Simulation summary

Q: What does DFT (r2SCAN) give for MoPaY2O8 (No. 65)?
A: The shortest Mo–O bond length is 1.88 Å, the shortest Pa–O bond length is 2.11 Å and the shortest Y–O bond length is 2.22 Å.

Q: What does r2SCAN+rVV10 give for SnSr2Se5 (No. 18)?
A: The nearest-neighbour spacing d(Se–Se) is 2.41 Å, the shortest Sn–Se bond length is 2.53 Å and the shortest Sr–Se bond length is 3.11 Å.

Task: estimate the DFT (r2SCAN) result for Fe2La2Ge2C (No. 12).
Answer: shortest Fe–C bond length 1.82 Å, shortest Fe–Ge bond length 2.41 Å and shortest La–C bond length 2.75 Å

Task: estimate the DFT (r2SCAN) result for Sc3Ag2Ga (P4/mmm).
Answer: shortest Sc–Ga bond length 2.91 Å and shortest Sc–Ag bond length 2.93 Å

Task: estimate the DFT (r2SCAN) result for Zn11Tb3 (No. 71).
Answer: nearest-neighbour spacing d(Zn–Zn) 2.45 Å and shortest Tb–Zn bond length 3.01 Å

Task: estimate the r2SCAN+U+rVV10 result for Mn2PbAgCl8 (No. 2).
Answer: shortest Mn–Cl bond length 2.46 Å, shortest Ag–Cl bond length 2.60 Å and shortest Pb–Cl bond length 2.82 Å

Q: What does r2SCAN+rVV10 give for C14H14N2O5 (No. 2)?
A: The shortest H–O bond length is 1.01 Å, the shortest H–N bond length is 1.02 Å, the shortest C–H bond length is 1.08 Å, the shortest C–O bond length is 1.24 Å, the shortest C–N bond length is 1.33 Å and the nearest-neighbour spacing d(C–C) is 1.38 Å.

Q: What does DFT (r2SCAN) give for Cu3SrGe2 (No. 12)?
A: The shortest Cu–Ge bond length is 2.38 Å and the shortest Sr–Ge bond length is 3.24 Å.

Q: What does r2SCAN+rVV10 give for IrCeI (No. 164)?
A: The nearest-neighbour spacing d(Ir–Ir) is 2.51 Å, the shortest Ce–Ir bond length is 3.10 Å and the shortest Ce–I bond length is 3.30 Å.

Task: estimate the DFT (r2SCAN) result for GaZn4Pd3Sr2 (No. 115).
Answer: shortest Pd–Zn bond length 2.55 Å, shortest Zn–Ga bond length 2.57 Å and shortest Sr–Zn bond length 3.33 Å

Task: estimate the r2SCAN+rVV10 result for Cr2NiTe2 (No. 72).
Answer: nearest-neighbour spacing d(Ni–Ni) 2.46 Å, nearest-neighbour spacing d(Cr–Cr) 2.55 Å and shortest Ni–Te bond length 2.61 Å

Task: estimate the DFT (r2SCAN) result for Pt2Pd2Co (No. 139).
Answer: shortest Co–Pt bond length 2.62 Å and nearest-neighbour spacing d(Pd–Pd) 2.72 Å